Calculated properties

formula & space group & case & theory & result \\
\hline
Rb$_3$Mo$_2$N$_5$ & R$\bar{3}$c, #167 & - & hybrid DFT (HSE06) & calculated band gap 2.00 eV \\
Si$_{11}$As$_4$ & F$\bar{4}$3m, #216 & wavelength: 850, thickness: 600, diameter: 5, bias: 1.2, gap: G0W0, bands: hse06 & a photodiode's simulation (drift-diffusion, with G0W0's gap, HSE06's carriers and r2SCAN's spectrum) & quantum efficiency at 850 nm 56 %; saturation current density 29375.8 A/cm² \\
Zr$_3$GeO$_8$ & I$\bar{4}$2m, #121 & - & hybrid DFT (HSE06) & calculated least direct gap 5.93 eV \\
La$_2$NiRh$_3$ & R$\bar{3}$m, #166 & treated as non-magnetic & DFT (r2SCAN) & density 9.91 g/cm³; cohesive energy 5.44 eV/atom; states at Fermi level 0.518 per eV per atom \\
LiMnAg & P4/nmm, #129 & - & DFT (r2SCAN) & formation energy -0.04 eV/atom \\
Au$_2$SnSb & Pmmn, #59 & - & DFT (r2SCAN) & root-mean-square Fermi velocity 10.12 10⁵ m/s; plasma frequency along a 6.57 eV; plasma frequency along b 6.58 eV; plasma frequency along c 6.92 eV \\
NiGa$_2$ & Fm$\bar{3}$m, #225 & - & DFT-PBEsol & volume 14.7 Å³/atom \\
Rb$_4$Sr$_{28}$Sn$_{11}$Bi$_{28}$ & P23, #195 & - & r2SCAN+rVV10 & calculated band gap 0.53 eV \\